Crystal  Symmetry  Case  Method  Remark  Result  measured
Bi3SbTe6  R-3m  R-3m order with 0% unlike pairs  r2SCAN+rVV10  -  atomic volume 34.6 Å³/atom  -
CdCs4H2Sb2Zn  Pm  -0.5% uniaxial strain along [001]  GLLB-SC  -  calculated smallest direct gap 2.477 eV  -
MgCu2-type Ni2Pu  -  -  DFT-HSE06  -  magnetization M 1.68 μB per atom  -
Pd2Te3  R-3m  -  TM  -  electronic DOS in a window of about ±0.2 eV centered on the Fermi energy 0.376 states/eV per atom  -
Al4Co5Ti  P4/mmm  +3% uniaxial strain along [110]  SevenNet-l3i5 (machine-learned potential)  -  E(ε) − E(0) 6.452 meV atom⁻¹; uniaxial stress (+ tensile, − compressive) 5.774 GPa  -
Co2Cu2Pt  R-3m  -  SevenNet-0 (machine-learned potential)  -  enthalpy of formation 0.11 eV/atom  -
CdI2-type silicon disulfide  P-3m1  +4.5% shear strain between [0001] and [1-100]  HSE06+D3  -  mean nearest-neighbour distance 2.287 Å; shortest S–X distance (X in the first shell) 2.287 Å; maximum distance from S to its first-shell neighbors 2.290 Å  -
Pb2S4SeZn3  R3m  -  PET-MAD-S 1.6 (machine-learned potential)  -  lowest zone-centre optic mode frequency (negative when imaginary) -31.53 cm-1  -
VCrP  P-62m  -  PBEsol+DMFT  -  largest local d moment surviving at long times in the paramagnet 0.232 μB; largest instantaneous d-shell moment m_inst 1.908 μB; mass enhancement m*/m 1.294  -
B3Ga5N7Sb  P3m1  -  r2SCAN+rVV10  -  calculated E_g 0.00 eV  -
Ag9Cu  C2/m  -  DFT (LDA)  -  electronic DOS in a window of about ±0.2 eV centered on the Fermi energy 0.249 states/eV per atom  -
Ca2YO3  P-3m1  -  HISS  -  atomic volume 13.6 Å³/atom  -
MgPb2Sn2Te5  R3m  -  DFT-PBEsol  -  atomic volume 31.0 Å³/atom  -
Cs2CeBr6  P-3m1  -  DFT-HSE06  -  enthalpy of formation -2.00 eV/atom  -
S2Se2Sn7Te3  C2/m  on the lattice of Pb7S2Se2Te3  DFT-PBEsol  -  calculated E_g 0.00 eV  -
GaInSSe  R3m  -1.6% biaxial strain in the (0001) plane  GW (G0W0@r2SCAN)  -  calculated E_g 2.17 eV  -
CrPdPtRh  P4mm  +3% biaxial strain in the (100) plane  DFT-r2SCAN  -  lattice constant c 7.967 Å; theoretical density 12.73 g/cm^3; mean nearest-neighbour distance 2.666 Å; shortest Pd–X distance (X in the first shell) 2.673 Å; maximum distance from Pd to its first-shell neighbors 2.902 Å; strain perpendicular to the (100) plane -1.510 %  -
Rh3VZr2  Immm  -  PET-OMat-S (machine-learned potential)  -  enthalpy of formation -0.62 eV/atom  -
As2Au4Ca  R-3m  -  PET-MAD-S 1.6 (machine-learned potential)  -  lowest zone-centre optic mode frequency (negative when imaginary) -36.43 cm-1  -
Lu2MgO6Si  R-3  -  DFT-HSE06  doubtful  orientationally averaged effective hole mass (harmonic average) 0.948 m_0  -
Al3As2GaN2  Cm  -1.5% biaxial strain in the (010) plane  DFT-PBEsol  -  electronic DOS in a window of about ±0.2 eV centered on the Fermi energy 0.022 states/eV per atom; E(ε) − E(0) 3.315 meV atom⁻¹; average in-plane stress (σ_xx + σ_yy)/2 (tensile > 0) -2.310 GPa  -
PtSeTe  C2/m  -  vdW-DF3-opt1  -  electronic DOS in a window of about ±0.2 eV centered on the Fermi energy 0.389 states/eV per atom  -
Co4MnNi4  I4/mmm  -  WC  -  magnetization M 1.36 μB per atom  -
rock-salt NaCl  Fm-3m  +2.25% biaxial strain in the (110) plane  DFT-PBEsol  -  lowest zone-centre optic mode frequency (negative when imaginary) 136.2 cm-1; one-third of the trace of the high-frequency dielectric tensor 2.543; polarization-averaged long-wavelength refractive index 1.595  unstrained NaCl (Fm-3m): electronic permittivity = 2.32 (squared refractive index extrapolated from visible to infinite wavelength), refractive index = 1.54 (approximate)
CoAl3  P63/mmc  +2.25% uniaxial strain along [0001]  PBEsol+DMFT  -  largest local d moment surviving at long times in the paramagnet 0.041 μB; largest instantaneous d-shell moment m_inst 1.316 μB; mass enhancement m*/m 1.119  -
GaSF  P3m1  at 0.5 GPa  DFT (LDA)  -  atomic volume 17.9 Å³/atom  -
ErTeBr  Pmmn  on the lattice of ErSeBr  rVV10  -  calculated E_g 0.00 eV  -
Sn7SSe4Te2  R-3m  -  DFT-PBEsol  -  enthalpy of formation -0.40 eV/atom  -
Ir3Pt3Rh2  C222  -  DFT (LDA)  -  electronic DOS in a window of about ±0.2 eV centered on the Fermi energy 1.282 states/eV per atom  -
AgNi2VS4  P-42m  +2% biaxial strain in the (001) plane, other dimensions held  MACE-MPA-0 (machine-learned potential)  -  E(ε) − E(0) 4.435 meV atom⁻¹; average in-plane stress (σ_xx + σ_yy)/2 (tensile > 0) 1.663 GPa  -
MoSe4Zr  Cm  -  r2SCAN+D3(BJ)  -  Zr-site bond length averaged over the 6 nearest neighbours 2.671 Å  -
BiGaO3  R-3c  -  DFT-PBEsol  -  atomic volume 11.6 Å³/atom  -